Calculated properties

Q: What does BEEF-vdW give for ordered AlP0.5Sb0.5 (R-3m, No. 166)?
A: The volume is 20 Å³ per atom.

Task: estimate the OFR2 result for Mg2CdZnSe3S (Amm2, No. 38).
Answer: volume 25 Å³ per atom